DFT results

| crystal | case | theory | remark | result |
|---|---|---|---|---|
| amorphous Al₂O₃ with 7.2 OH/nm² | trichloro(cyclopentadienyl)hafnium adsorbed, surface cell area 1.11 nm² | transition-state theory on ωB97M-V//r2SCAN+rVV10 | not checked against measurements; includes a surface proton's move; one patch of a glass that a learned potential made; the slab has a lower form | Arrhenius E_des for intact molecular desorption at 250 °C 1.91 eV; log10(k_des/s⁻¹) for molecular desorption at 150 °C -3.8; log10(k_des/s⁻¹) for molecular desorption at 250 °C 0.6; log10(k_des/s⁻¹) for molecular desorption at 350 °C 3.5; log10(k_des/s⁻¹) for molecular desorption at 450 °C 5.6 |
| amorphous Si3N4 with 4.3 NH2 and 4.3 NH per nm² | HfCl4 adsorbed on a full inhibitor layer of pivalic acid (bound by tBuCOOH + NH2* → C5H9O2* + NH3; 3.4 per nm²), less one molecule per cell,, 1.16 nm² cell | transition-state theory on r2SCAN+rVV10 | not checked against measurements; one patch of a glass that a learned potential made; the slab has a lower form; with estimated vibrations | Arrhenius E_des for intact molecular desorption at 250 °C 1.39 eV; log10 of the pre-exponential for desorption of the adsorbed molecule without reaction, in s⁻¹, at 250 °C 18.8; log10(k_des/s⁻¹) for molecular desorption at 150 °C 2.2; log10(k_des/s⁻¹) for molecular desorption at 250 °C 5.4; log10(k_des/s⁻¹) for molecular desorption at 350 °C 7.6 |
| amorphous SiO2 with 4.1 OH per nm² | benzotriazole adsorbed, 1.45 nm² cell | transition-state theory on HSE06-D3(BJ)//r2SCAN+rVV10 | not checked against measurements; one patch of a glass that a learned potential made; the slab has a lower form | Arrhenius E_des for intact molecular desorption at 250 °C 1.45 eV; log10(k_des/s⁻¹) for molecular desorption at 150 °C 1.4; log10(k_des/s⁻¹) for molecular desorption at 250 °C 4.8; log10(k_des/s⁻¹) for molecular desorption at 350 °C 7.0; log10(k_des/s⁻¹) for molecular desorption at 450 °C 8.6 |
| AlN(0001) slab in which three of every four top aluminum atoms carry NH₂ and the fourth carries NH₃ | (2,4-dimethylpentadienyl)(ethylcyclopentadienyl)ruthenium adsorbed, surface cell area 1.00 nm² | transition-state theory on ωB97M-V//r2SCAN+rVV10 | not checked against measurements; crowded by its periodic images; the polar slab has an unscreened field | Arrhenius E_des for intact molecular desorption at 250 °C 0.82 eV; log10(k_des/s⁻¹) for molecular desorption at 150 °C 8.0; log10(k_des/s⁻¹) for molecular desorption at 250 °C 9.9; log10(k_des/s⁻¹) for molecular desorption at 350 °C 11.1; log10(k_des/s⁻¹) for molecular desorption at 450 °C 12.0 |
| bare C54-TiSi2(001) | (1,3-cyclohexadiene)(p-cymene)ruthenium adsorbed, 1.57 nm² cell | transition-state theory on rev-vdW-DF2//r2SCAN+rVV10 | not checked against measurements; the adsorbed molecule has a nearly broken bond; the slab has a lower form | Arrhenius E_des for intact molecular desorption at 250 °C 2.87 eV; log10(k_des/s⁻¹) for molecular desorption at 150 °C -14.4; log10(k_des/s⁻¹) for molecular desorption at 250 °C -7.9; log10(k_des/s⁻¹) for molecular desorption at 350 °C -3.5; log10(k_des/s⁻¹) for molecular desorption at 450 °C -0.3 |
| amorphous TiO2 with 4.1 OH per nm² | tricarbonyl(trimethylenemethane)ruthenium adsorbed on a full inhibitor layer of aniline (bound by aniline + OH* → C6H6N* + H2O; 2.7 per nm²), less one molecule per cell,, 1.46 nm² cell | transition-state theory on rev-vdW-DF2//r2SCAN+rVV10 | not checked against measurements; one patch of a glass that a learned potential made; with estimated vibrations | Arrhenius E_des for intact molecular desorption at 250 °C 0.53 eV; log10(k_des/s⁻¹) for molecular desorption at 150 °C 11.2; log10(k_des/s⁻¹) for molecular desorption at 250 °C 12.5 |
| Cu₂O(100) with 5.6 bridging OH/nm² (model of native copper oxide) | MoCl5 adsorbed on a full inhibitor layer of aniline (bound by aniline + OH* → C6H6N* + H2O; 4.2 per nm²), less one molecule per cell,, surface cell area 1.43 nm² | transition-state theory on optB88-vdW//r2SCAN+rVV10 | not checked against measurements; the adsorbed precursor is ionized, so this holds only at about one per cell; with estimated vibrations | Arrhenius E_des for intact molecular desorption at 400 °C 1.64 eV; log10(k_des/s⁻¹) for molecular desorption at 250 °C 0.4; log10(k_des/s⁻¹) for molecular desorption at 400 °C 4.0; log10(k_des/s⁻¹) for molecular desorption at 550 °C 6.2 |
| bare platinum(111) | bis(cyclopentadienyl)ruthenium adsorbed, surface cell area 1.07 nm² | transition-state theory on rev-vdW-DF2//r2SCAN+rVV10 | this method missed its lab check on desorption; crowded by its periodic images; its electronic state is in doubt; the adsorbed molecule has a nearly broken bond | Arrhenius E_des for intact molecular desorption at 250 °C 1.78 eV; log10(k_des/s⁻¹) for molecular desorption at 150 °C -3.1; log10(k_des/s⁻¹) for molecular desorption at 250 °C 1.0; log10(k_des/s⁻¹) for molecular desorption at 350 °C 3.7; log10(k_des/s⁻¹) for molecular desorption at 450 °C 5.6 |